Simulation summary

Compound & Symmetry & System & Theory & Vacuum work function [eV] \\
\hline
(111)-oriented Cu$_2$NiTi surface & #139 & no spin & DFT-r2SCAN & 4.34 \\